{"formula": "monoclinic (P21/c) Hf0.5Zr0.5O2 with Al on 6.25% of the cation sites, Si on 3.12% of the cation sites and compensating vacancies on 1.56% of the O sites", "case": "stress-free, one quasi-random Zr15Hf14Al2SiO63 cell", "xc": "r²SCAN+rVV10", "remark": "not checked against measurements; the polar phase is strongly distorted", "relative energy with respect to the ferroelectric Pca2_1 phase [meV per formula unit]": -25.3}
{"formula": "gaseous [(InBr3)2]⁻", "case": "doublet, anion of: indium tribromide dimer", "xc": "ωB97X-D3(BJ)", "R_In–In [angstrom]": 3.866, "distance between the closest pair of indium and bromine atoms [angstrom]": 2.463}
{"formula": "amorphous SiO2 with 4.1 OH/nm²", "case": "(2,4-dimethylpentadienyl)(ethylcyclopentadienyl)ruthenium adsorbed on a full inhibitor layer of bis(dimethylamino)dimethylsilane (bound by SiMe2(NMe2)2 + H* → SiC4H12N* + C2H7N; 2.1 per nm²), A = 1.45 nm² per cell", "xc": "transition-state theory on r²SCAN+rVV10", "remark": "not checked against measurements; one patch of a glass that a learned potential made; the slab has a lower form; with estimated vibrations", "Arrhenius activation energy Ea,des for desorption of the intact molecule, T = 250 °C [eV]": 0.69, "log10 of the desorption prefactor of the molecularly adsorbed species in s⁻¹ at 250 °C": 18.9, "log10[k_des,mol (s⁻¹)] at 150 °C": 10.6, "log10[k_des,mol (s⁻¹)] at 250 °C": 12.2}
{"formula": "reaction Ru(dmbd)(CO)* → Ru(CO)* + dmbd* on Ru/Si-terminated CsCl-type RuSi(110)", "case": "dmbd: 2,3-dimethylbutadiene", "xc": "optB88-vdW//rev-vdW-DF2", "remark": "the same calculation in rev-vdW-DF2 missed its lab check", "activation energy from the adsorbed reactant [eV]": 1.79}
{"formula": "3C-SiC", "case": "tellurium substituting for carbon, N_defect = 1e20 cm^-3, charge state +2, free-carrier scattering omitted", "xc": "HSE06 (partly with r²SCAN force constants) + T-matrix and Boltzmann transport", "remark": "the same calculation in r2SCAN missed its lab check on dopants that give free carriers; the defect's scattering is probably a little low; may not be converged in the phonon mesh", "reduction in lattice thermal conductivity at 300 K [%]": 67, "increase in thermal resistivity at 300 K [m K/kW]": 3.7}
{"formula": "amorphous indium gallium zinc oxide with an atomic ratio of In:Ga:Zn = 1:1:2", "case": "O atom (bonded to 4 In; 3.57 Å from the defect) at interstitial H (charge -1; as a hydroxyl; nearest metals Zn at 2.4 Å, Zn at 2.4 Å, Zn at 2.5 Å, Ga at 2.8 Å and In at 3.0 Å)", "xc": "HSE06 on r²SCAN geometries", "remark": "such values missed their lab check; a learned potential made the glass; it may ionize in a larger cell; metals trap two of the electrons, and in HSE06 such forms are almost never as stable as charge +1; the sign means little, as η is near 1", "electric quadrupole coupling constant C_Q of the O-17 nucleus [MHz]": -1.93}
{"formula": "reaction Ru(acac)2(CO)2(g) + 2 CH3OH(g) → Ru(s) + 9/2 C2H4(g) + 3 CO2(g) + 2 HCHO(g)", "case": "acac: acetylacetonate", "xc": "optB88-vdW//rev-vdW-DF2", "remark": "this method missed its lab check, putting depositions too far uphill", "ΔE_elec of reaction [eV]": 4.48, "reaction free energy at 200 °C with each gas at 1 bar [eV]": -0.72, "reaction free energy at 300 °C with each gas at 1 bar [eV]": -1.67, "reaction free energy at 400 °C with each gas at 1 bar [eV]": -2.62}
{"formula": "amorphous In-Ga-Zn oxide (In:Ga:Zn = 4:2:3)", "case": "O atom (bonded to 2 In and 2 Ga; 3.32 Å from the defect) at interstitial H (charge -1; as H on metal; nearest metals In at 1.8 Å, In at 2.2 Å, Zn at 2.4 Å, In at 2.5 Å and In at 3.1 Å)", "xc": "r²SCAN", "remark": "not checked against measurements; a learned potential made the glass; usually not the lowest form at this charge; without the cell's charged background, about 0.2 eV higher per unit of positive charge; with the core hole its sign may differ", "O 1s BE shift (initial state only) vs. mean O BE of the defect-free film [eV]": -0.16, "change in the atom's initial-state O 1s binding energy on introducing the defect [eV]": 0.33}
{"formula": "gaseous Ph⁻", "case": "singlet, anion of: phenyl radical", "xc": "ωB97X-D3(BJ)", "shortest C–C bond distance [angstrom]": 1.397, "greatest internuclear distance between two C atoms bonded to each other [angstrom]": 1.415, "C-H bond distance [angstrom]": 1.095}
{"formula": "gaseous AlMe3(PMe3)", "xc": "PBE0-D3(BJ)", "d_Al-C (central atom-ligand bond) [angstrom]": 1.984, "d_Al-P (central atom-ligand bond) [angstrom]": 2.485, "central Al atomic charge from intrinsic atomic orbitals [e]": 0.90, "central-atom Al charge from Bader charge analysis [e]": 2.31}
{"formula": "a free-standing (101) film of 7 cation layers cut from polar orthorhombic (Pca21) HfO2", "case": "polar axis c, bare", "xc": "HSE06 on r²SCAN+rVV10 geometries", "remark": "not checked against measurements; includes the effect of the field from its faces' net charge; it may have no barrier to the lower form; only metastable", "slab energy in excess of the bulk crystal divided by the total area of both surfaces [J m⁻²]": 1.895, "excess energy over the monoclinic bulk crystal (space group P21/c) [meV per cation]": 687.5}
{"formula": "activated complex for hydrogen diffusion into the (111) face of aluminum", "case": "2.0 H/nm², most stable surface site ↔ most stable subsurface site within the top 2.15 Å", "xc": "rev-vdW-DF2", "lower frequency of the two H modes orthogonal to the reaction coordinate in a rigid host [cm^-1]": 459, "higher of the two H vibrational frequencies perpendicular to the path (host atoms fixed) [cm^-1]": 739}
{"formula": "interstitial O atom in the subsurface layers of the Al/Sc-terminated Al3Sc(111) slab", "case": "O adlayer at 10.3 at./nm² (9 at./cell), most weakly held atom buried at its energetically preferred site no more than 2.15 Å down, rest of the layer still on the surface", "xc": "RPBE on rescaled rev-vdW-DF2 geometries", "remark": "the same calculation in rev-vdW-DF2 missed its lab check on pure metals; the layer reconstructs the surface, and other reconstructions may be lower", "energy relative to adsorbed O [eV]": -0.31}
{"formula": "amorphous indium gallium zinc oxide with an atomic ratio of In:Ga:Zn = 2:1:2", "case": "In atom (bonded to 5 O; 3.29 Å from the defect) at interstitial H (charge +1; as a hydroxyl; nearest metals Ga at 2.3 Å, Zn at 2.4 Å, Ga at 2.5 Å, Ga at 2.9 Å and In at 3.3 Å)", "xc": "r²SCAN", "remark": "not checked against measurements; a learned potential made the glass; includes a lasting rearrangement of the glass; without the cell's charged background, about 0.2 eV higher per unit of positive charge; with the core hole its sign may differ", "In 1s BE shift (initial state only) vs. mean In BE of the defect-free film [eV]": -0.21, "change in the atom's initial-state In 1s binding energy on introducing the defect [eV]": 0.00}
{"formula": "gaseous GeHI3", "case": "name: triiodogermane", "xc": "binary-encounter-Bethe (BEB) theory on Hartree-Fock orbitals with an ωB97M-V threshold", "remark": "not checked against measurements", "total electron impact ionisation cross-section at 10 eV [Å²]": 0.0916, "total electron impact ionisation cross-section at 12 eV [Å²]": 1.74, "total electron impact ionisation cross-section at 15 eV [Å²]": 5.37, "total electron impact ionisation cross-section at 20 eV [Å²]": 10.3, "total electron impact ionisation cross-section at 30 eV [Å²]": 15.8, "total electron impact ionisation cross-section at 50 eV [Å²]": 18.7}
{"formula": "the gas-phase reaction Ti(NMe2)4(PMe3) → Ti(NMe2)4 + PMe3", "xc": "PBE0-D3(BJ)", "reactant Ti-P distance to the leaving group [angstrom]": 2.839, "total Wiberg-Mayer bond order to the leaving ligand": 0.24, "relaxed force constant (1/compliance constant) of the scissile bond [N/m]": 29, "Bader fragment charge of the leaving ligand before dissociation [e]": 0.06, "electronic dissociation energy to unrelaxed fragments [kJ/mol]": 72}
{"formula": "amorphous indium gallium zinc oxide with an atomic ratio of In:Ga:Zn = 3:1:1", "case": "O atom (bonded to 3 In and 1 Zn; 2.66 Å from the defect) at an O vacancy holding one H (charge -1; as H on metal; the missing O was bonded to 2 In and 2 Zn; nearest metals Ga at 1.6 Å, In at 1.6 Å, Zn at 2.1 Å, Ga at 3.2 Å and Zn at 3.4 Å)", "xc": "HSE06 on r²SCAN geometries", "remark": "such values missed their lab check; a learned potential made the glass; it may ionize in a larger cell; metals trap two of the electrons, and in HSE06 such forms are almost never as stable as charge +1", "electric quadrupole coupling constant C_Q of the O-17 nucleus [MHz]": 3.34}
{"formula": "AuTlSb", "sg": "#33", "case": "DFT-r2SCAN optimised structure, c0 < a0 < b0", "xc": "r²SCAN + Boltzmann transport with a constant mean free path", "remark": "this method missed its lab check; without dispersion, so weakly bound layers or chains may lie too far apart; the bands' parts of the mean Hall coefficient nearly cancel, so unequal scattering could change even its sign; so anisotropic that a polycrystal's value can lie far from the mean", "weak-field ordinary Hall coefficient at 295 K with the magnetic field along the a axis [×10⁻¹⁰ m³/C]": 26.4, "weak-field ordinary Hall coefficient at 295 K with the magnetic field along the b axis [×10⁻¹⁰ m³/C]": 20.6, "low-field ordinary Hall coefficient RH at 295 K for B ∥ c [×10⁻¹⁰ m³/C]": 11.1, "directionally averaged low-field Hall coefficient R0 at T = 295 K [×10⁻¹⁰ m³/C]": 19.4}
{"formula": "reaction Ni(CH2CHCH2)2* + H* → Ni(CH2CHCH2)* + CH3CHCH2* on Si-terminated NiSi2(111)", "xc": "optB88-vdW//rev-vdW-DF2", "remark": "the same calculation in rev-vdW-DF2 missed its lab check; the saddle is only one stage's, and another may be higher; DFT didn't follow the whole path", "activation energy relative to the separately adsorbed reactants [eV]": 0.68}
{"formula": "AlF2_ads on rhodium (211)", "xc": "optB88-vdW//rev-vdW-DF2", "remark": "the same calculation in rev-vdW-DF2 missed its lab check", "formation energy E_f with respect to solid aluminum and gaseous HF and H2 [eV]": -4.75}
{"formula": "isolated neutral He–Be diatomic system", "case": "best candidate found for the electronic ground state", "xc": "scalar-relativistic r²SCAN", "E_HOMO at R = 2 Å [eV]": -5.24, "E_HOMO at R = 2.2 Å [eV]": -5.40, "E_HOMO at R = 2.4 Å [eV]": -5.51, "E_HOMO at R = 2.6 Å [eV]": -5.59, "E_HOMO at R = 2.8 Å [eV]": -5.64, "E_HOMO at R = 3 Å [eV]": -5.68}
{"formula": "interstitial O in amorphous In-Ga-Zn oxide (In:Ga:Zn = 4:1:1)", "case": "at a site where it rests at charge 0 as a peroxide ion, with O bonded to In at 2.16 Å, In at 2.18 Å, and O bonded to Zn at 2.07 Å, In at 2.32 Å, In at 2.40 Å, Fermi level at the conduction band minimum, against ½O2", "xc": "HISS", "remark": "a learned potential made the glass; not checked against measurements, and a related check on crystals missed; one site in one model", "formation energy of the defect in the 0 charge state [eV]": 0.54, "formation energy of the defect in the -2 charge state [eV]": -2.17}
{"formula": "combined attack of H3PO4(aq) and H3O⁺(aq) that cleaves the Si–N bond in silicon nitride modeled as the cluster Si(NHSiH3)2(OH)-NHSiH3", "case": "reactants plus 3 explicit H2O, preformed etchant complex conc. 1 M, associative mechanism", "xc": "ωB97M-V/C-PCM//B3LYP-D4", "remark": "this method missed its lab check; ωB97M-V's Si-N barriers are far below those from measured etch rates", "free energy of activation ΔG_act (25 °C, max. rise from reactants or any prior minimum) [kJ/mol]": 47.3, "log10 k (Eyring, per bond, k in s⁻¹, 25 °C, 1 M preassociated etchant)": 4.5}
{"formula": "cerium-doped ZrO2 in the polar Pca2_1 phase, Ce on 6.25% of cation sites", "case": "unstressed, one Zr30Ce2O64 special quasi-random structure, single-domain, long axis labelled 1, positive 3 along the polarization relative to the fluorite parent phase", "xc": "r²SCAN+rVV10", "remark": "not checked against measurements", "elastic stiffness C11 [GPa]": 363, "elastic stiffness C22 [GPa]": 381, "elastic stiffness C33 [GPa]": 368, "elastic stiffness C23 [GPa]": 128, "elastic stiffness C13 [GPa]": 112, "elastic stiffness C12 [GPa]": 146}
{"formula": "C", "sg": "#227", "case": "carbon–hydrogen complex (C_i–H_i), charge +1, Cs symmetry, atom: the defect's H, with 1 C as neighbours", "xc": "r²SCAN", "largest principal self-force constant with all other atoms frozen [eV/Å²]": 50.3, "on-site IFC (intermediate axis, other atoms fixed) [eV/Å²]": 12.1, "smallest eigenvalue of the on-site force-constant matrix with all other atoms held fixed [eV/Å²]": 10.5, "EZP(H) − EZP(D) in the harmonic approximation [meV]": 128}
{"formula": "amorphous indium gallium zinc oxide with an atomic ratio of In:Ga:Zn = 5:1:6", "case": "O atom (neighbours Zn at 1.94 Å (which has 4 O), In at 2.16 Å (6 O), In at 2.20 Å (5 O)), pristine, quenched model 1, 1 eV broadening, energies calibrated against the measured ZnO peak", "xc": "r²SCAN with a full core hole", "remark": "such values missed their lab check; a learned potential made the glass", "oxygen K-edge photoabsorption onset (defined by σ reaching 0.25 Mb) [eV]": 530.95, "O K-edge XAS centroid (528–548 eV) [eV]": 538.22, "1st peak energy in O K-XANES (of 4 peaks) [eV]": 532.8, "O K-edge XAS peak position (peak 2 of 4) [eV]": 536.1, "oxygen K-edge NEXAFS peak position (3rd peak out of 4) [eV]": 538.7, "position of the 4th of 4 absorption peaks at the O K edge [eV]": 542.6}
{"formula": "β-Ga2O3", "sg": "C2/m", "case": "Mn migration by the interstitial mechanism, path: the lowest for long-range travel along one line, charge +2", "xc": "r²SCAN", "remark": "not checked against measurements", "migration energy [eV]": 0.61}
{"formula": "bare (111) face of copper", "case": "reaction CoCp2 → Co(C5H5)* + C5H5* (CoCp2 = bis(cyclopentadienyl)cobalt) at a full inhibitor layer of acetylacetone (enol) (bound by Hacac → C5H7O2* + ½ H2; 2.7 per nm²), less one molecule per cell,, A = 1.48 nm² per cell", "xc": "rev-vdW-DF2//r²SCAN+rVV10", "remark": "not checked against measurements; the inhibitors move aside, over an unknown barrier", "reaction energy to the adsorbed products, relative to the separated reactants [eV]": -0.74}
{"formula": "free-standing (100) slab of polar orthorhombic (Pca21) ZrO2 with 6 cation layers", "case": "polar axis ∥ c, double-sided H2O adsorption at 1 per 26 Å² per face", "xc": "PBEsol on r²SCAN+rVV10 geometries", "remark": "not checked against measurements", "formation energy relative to monoclinic P21/c bulk and gas-phase H2O at 0 K [meV per cation]": 139.2, "E(parent bulk) − E(monoclinic P21/c bulk) [meV per cation]": 52.3}
{"formula": "reaction Cu(CH3CH(CH2)CH3)* → Cu(CH3C(CH2)CH3)* + H* on Al-terminated θ-CuAl2(001)", "xc": "harmonic transition-state theory on RPBE//rev-vdW-DF2", "remark": "the barrier may be too low, as DFT didn't follow the whole path", "lg(k_fwd/s⁻¹) at 200 °C": 5.0, "lg(k_fwd/s⁻¹) at 300 °C": 6.4, "lg(k_fwd/s⁻¹) at 400 °C": 7.4, "log10 of the backward rate constant in site⁻¹ s⁻¹ at 300 °C and unit coverages": 7.5}
{"formula": "non-crystalline In-Zn oxide of metal composition In:Zn = 1:3", "case": "Zn atom (bonded to 4 O; 3.67 Å from the defect) at interstitial H (charge -1; as H on metal; nearest metals Zn at 1.8 Å, Zn at 1.9 Å, In at 2.1 Å, Zn at 2.9 Å and Zn at 3.0 Å)", "xc": "LAK on r²SCAN geometries", "remark": "such values missed their lab check; a learned potential made the glass; usually not the lowest form at this charge", "⁶⁷Zn NQCC (C_Q) [MHz]": 20.7}
{"formula": "gas-phase dissociation AlMe(OSiMe3)⁺ (rearranged) → Al(OSiMe3) + CH3⁺", "xc": "ωB97M-V//ωB97X-D3(BJ)", "remark": "not checked against measurements", "reaction energy for dissociation at 0 K [eV]": 4.95}